Calculated properties

Task: estimate the HSE12s result for cubic Y2NiZn in Fm-3m.
Answer: electronic density of states near the Fermi level (within about 0.4 eV) 0.565 states/eV per atom

Task: estimate the PBEsol result for a (010)-oriented surface of orthorhombic Ni2MoGe3 in Pmc21 (8.8 Å thick).
Answer: work function φ 4.19 eV

Q: What does PBEsol+DMFT give for a (110)-oriented surface of cubic ScMnRh2 in Fm-3m (4.4 Å thick)?
A: The largest local d moment surviving at long times in the paramagnet is 3.822 Bohr magnetons and the largest instantaneous d-shell moment m_inst is 3.943 Bohr magnetons.

Q: What does BLYP give for a neutral O-site vacancy (V_{O}) (3-fold site) in orthorhombic LiMnPO4 in Cmcm (28-atom simulation cell) (remark: not the ground state)?
A: The calculated largest eigenvalue gap in the neighborhood of the Fermi level is 0.965 eV and the calculated energy gap between occupied and unoccupied states is 0.965 eV.

Task: estimate the PBEsol result for Ba3Ag2Sn2 in C2/m.
Answer: cell volume per atom 33.9 A^3/atom

Q: What does r²SCAN+rVV10 give for a two-dimensional structure of GeSe (remark: doubtful)?
A: The IP is 5.95 eV.

Q: What does MACE-MPA-0 (machine-learned potential) give for rhombohedral YNi2Ga in R-3m?
A: The frequency of the lowest Γ-point optical mode (negative values denote imaginary frequencies) is 91.63 cm⁻¹.

Task: estimate the PBEsol result for a Ni-on-Zn substitution (Ni_{Zn}) in hexagonal CaZn2Ga3 in P6/mmm (1-in-12 replacement).
Answer: electronic density of states near the Fermi level (within about 0.4 eV) 0.336 states/eV per atom

Q: What does r²SCAN give for Zr4NbGa3 in I4/mcm?
A: The electronic density of states near the Fermi level (within about 0.4 eV) is 0.910 states/eV per atom.

Task: estimate the optB88-vdW result for a neutral Ba-site vacancy (V_{Ba}) in tetragonal Ba2AuAg3Sn4 in P-4m2 (30-atom simulation cell).
Answer: electronic density of states near the Fermi level (within about 0.4 eV) 0.514 states/eV per atom

Task: estimate the PBEsol result for rhombohedral AuSn2Sb in R-3m.
Answer: B_0 71 GPa

Q: What does PBEsol give for a Co-on-Pd substitution (Co_{Pd}) (site 3 of 4) in trigonal Pt4Pd7Ni in P-3m1 (14.3% Co-doped)?
A: The electronic density of states near the Fermi level (within about 0.4 eV) is 1.534 states/eV per atom, the degree of spin polarisation around E_F is -14.38 %, the total magnetic moment per cell is 3.161 Bohr magnetons and the maximum local spin moment is 1.940 Bohr magnetons.

Task: estimate the BEEF-vdW result for a S-on-Se substitution (S_{Se}) (site 1 of 3) in monoclinic Sc6SbSe5 in C2/m (1-in-20 replacement) (remark: doubtful: it includes the strain energy of another functional's geometry).
Answer: substitutional energy -0.78 eV

Task: estimate the r²SCAN result for orthorhombic Ta2NbAsP2 in Amm2.
Answer: unit-cell parameter a 3.356 Å, unit-cell edge length b 10.08 Å, unit-cell edge length c 5.813 Å, ρ 9.993 g/cm^3, mean nearest-neighbour (NN) spacing 2.552 Å and shortest nearest-neighbor distance 2.538 Å

Q: What does PBEsol give for a (11-20)-oriented surface of hexagonal Ti4CuGaN2 in P-6m2 (4.4 Å thick)?
A: The work function φ is 3.53 eV.

Q: What does HISS give for a (100)-oriented surface of tetragonal MoNi2Si2 in P4/mbm (13.4 Å thick)?
A: The electronic density of states near the Fermi level (within about 0.2 eV) is 0.287 states/eV per atom.

Task: estimate the DD-r²SCANH result for α-La2W2O9.
Answer: calculated largest eigenvalue gap in the neighborhood of the Fermi level 5.297 eV and calculated energy gap between occupied and unoccupied states 5.297 eV

Q: What does HSE06 give for monoclinic Sc5SiTe5 in C2/m (remark: doubtful: it includes the strain energy of another functional's geometry)?
A: The formation energy is -1.32 eV per atom.

Task: estimate the PBEsol result for a Fe-on-Sn substitution (Fe_{Sn}) in monoclinic Sn2Si3C2Ge3 in C2 (1-in-6 replacement).
Answer: substitutional energy 0.60 eV

As measured, undoped Cu2ZnSiSe4 (orthorhombic, wurtzite-derived, Pmn21) has a band gap of 2.2 eV.
Q: What does HSE06 give for a Cd-on-Zn substitution (Cd_{Zn}) in wurtzite-stannite Cu2ZnSiSe4 (1-in-4 replacement)?
A: The calculated largest eigenvalue gap in the neighborhood of the Fermi level is 1.653 eV and the calculated energy gap between occupied and unoccupied states is 1.653 eV.

Q: What does r²SCAN give for a Ga-on-Fe substitution (Ga_{Fe}) (next to 8 Fe) in D03-ordered Fe3Al (16.7% Ga-doped) (remark: doubtful: the cells may differ in a second way, such as a distortion that only some of them made, so their differences needn't come from the stated change)?
A: The electronic density of states near the Fermi level (within about 0.4 eV) is 0.600 states/eV per atom, the degree of spin polarisation around E_F is -44.37 %, the total magnetic moment per cell is 12.25 Bohr magnetons and the maximum local spin moment is 2.815 Bohr magnetons.

Task: estimate the HSE06 result for a Hf-on-Al substitution (Hf_{Al}) in tetragonal NiAl2O4 in I41/amd (1-in-8 replacement).
Answer: electronic density of states near the Fermi level (within about 0.4 eV) 0.087 states/eV per atom, degree of spin polarisation around E_F -100 %, total magnetic moment per cell 7 Bohr magnetons and maximum local spin moment 1.675 Bohr magnetons

Task: estimate the r²SCAN result for CuAgMnSiS4 in I-4.
Answer: net magnetization 0.62 Bohr magnetons per atom

Task: estimate the r²SCAN result for a (010)-oriented surface of monoclinic CoCu3 in C2/m (4.9 Å thick).
Answer: electronic density of states near the Fermi level (within about 0.2 eV) 0.490 states/eV per atom and maximum local spin moment 2.014 Bohr magnetons